DFT results

At the DD-r2SCANH with spin-orbit coupling level, orthorhombic Li2GeSe3 [No. 38] shows a DD-r2SCANH minimum direct gap minus fundamental gap of 0.08 eV.
At the DD-r2SCANH level, pretulite (scandium orthophosphate) shows a DD-r2SCANH minimum direct gap minus fundamental gap of 0.29 eV.
At the DD-r2SCANH with spin-orbit coupling level, monoclinic HgAg2SiSe3S [No. 8] shows a DD-r2SCANH minimum direct gap minus fundamental gap of 0.07 eV.
According to DD-r2SCANH with spin-orbit coupling, tetragonal InLiSi2N4 [No. 82] has a DD-r2SCANH minimum direct gap minus fundamental gap of 0.38 eV.
At the DD-r2SCANH level, monoclinic beryllium diphosphide [No. 14] shows a DD-r2SCANH minimum direct gap minus fundamental gap of 0.03 eV.
According to DD-r2SCANH with spin-orbit coupling, orthorhombic rubidium beryllium phosphate [No. 33] has a DD-r2SCANH minimum direct gap minus fundamental gap of 0.00 eV.
According to DD-r2SCANH with spin-orbit coupling, rhombohedral Sr3BaCs4As4O12 [No. 146] has a DD-r2SCANH minimum direct gap minus fundamental gap of 0.07 eV.
According to DD-r2SCANH, monoclinic SiB4O8 [No. 5] has a DD-r2SCANH minimum direct gap minus fundamental gap of 0.56 eV.
At the DD-r2SCANH with spin-orbit coupling level, rhombohedral SnCsH3 [No. 160] shows a DD-r2SCANH minimum direct gap minus fundamental gap of 0.00 eV.
According to DD-r2SCANH with spin-orbit coupling, Lu2O3 [Ia-3] has a DD-r2SCANH minimum direct gap minus fundamental gap of 0.00 eV.
At the DD-r2SCANH with spin-orbit coupling level, HgZnBe2Te4 [P-4m2] shows a DD-r2SCANH minimum direct gap minus fundamental gap of 0.48 eV.
At the DD-r2SCANH level, orthorhombic silicon carbide [No. 58] shows a DD-r2SCANH minimum direct gap minus fundamental gap of 0.54 eV.
At the DD-r2SCANH with spin-orbit coupling level, triclinic RaSiO3 [No. 2] shows a DD-r2SCANH minimum direct gap minus fundamental gap of 0.04 eV.
At the DD-r2SCANH with spin-orbit coupling level, monoclinic ZrYO3 [No. 5] shows a DD-r2SCANH minimum direct gap minus fundamental gap of 0.05 eV.
At the DD-r2SCANH with spin-orbit coupling level, tetragonal AlGa2Fe [No. 113] shows a DD-r2SCANH minimum direct gap minus fundamental gap of 0.34 eV.
At the DD-r2SCANH with spin-orbit coupling level, monoclinic BiYO4 [No. 13] shows a DD-r2SCANH minimum direct gap minus fundamental gap of 0.06 eV.
At the DD-r2SCANH with spin-orbit coupling level, monoclinic La2O4 [No. 12] shows a DD-r2SCANH minimum direct gap minus fundamental gap of 0.15 eV.
According to DD-r2SCANH with spin-orbit coupling, tetragonal GaBF4 [No. 121] has a DD-r2SCANH minimum direct gap minus fundamental gap of 0.21 eV.
At the DD-r2SCANH with spin-orbit coupling level, Mg4CdS5 [I-4m2] shows a DD-r2SCANH minimum direct gap minus fundamental gap of 0.00 eV.
According to DD-r2SCANH, CaV2O6 [C2/m] has a DD-r2SCANH minimum direct gap minus fundamental gap of 0.04 eV.
At the DD-r2SCANH with spin-orbit coupling level, WO3 [Fd-3m] shows a DD-r2SCANH minimum direct gap minus fundamental gap of 0.33 eV.
At the DD-r2SCANH with spin-orbit coupling level, tetragonal HfBa2S4 [No. 139] shows a DD-r2SCANH minimum direct gap minus fundamental gap of 0.07 eV.
At the DD-r2SCANH with spin-orbit coupling level, trigonal AlLaLiSbO6 [No. 149] shows a DD-r2SCANH minimum direct gap minus fundamental gap of 0.28 eV.
According to DD-r2SCANH, rhombohedral AlCo3O6 [No. 146] has a DD-r2SCANH minimum direct gap minus fundamental gap of 0.08 eV.
According to DD-r2SCANH with spin-orbit coupling, stannite GaZn2CuS4 has a DD-r2SCANH minimum direct gap minus fundamental gap of 0.00 eV.
According to DD-r2SCANH with spin-orbit coupling, trigonal AlYTeO6 [No. 149] has a DD-r2SCANH minimum direct gap minus fundamental gap of 0.28 eV.
According to DD-r2SCANH with spin-orbit coupling, orthorhombic WMg3N4 [No. 31] has a DD-r2SCANH minimum direct gap minus fundamental gap of 0.08 eV.
At the DD-r2SCANH level, orthorhombic BeB2O4 [No. 33] shows a DD-r2SCANH minimum direct gap minus fundamental gap of 0.11 eV.
At the DD-r2SCANH with spin-orbit coupling level, GeS2 [Cmmm] shows a DD-r2SCANH minimum direct gap minus fundamental gap of 0.00 eV.
According to DD-r2SCANH with spin-orbit coupling, Lu4In2O9 [P-3c1] has a DD-r2SCANH minimum direct gap minus fundamental gap of 0.02 eV.
At the DD-r2SCANH with spin-orbit coupling level, tetragonal ZnAgPSe4 [No. 82] shows a DD-r2SCANH minimum direct gap minus fundamental gap of 0.07 eV.
According to DD-r2SCANH with spin-orbit coupling, orthorhombic SnRb2Cl2F2 [No. 62] has a DD-r2SCANH minimum direct gap minus fundamental gap of 0.00 eV.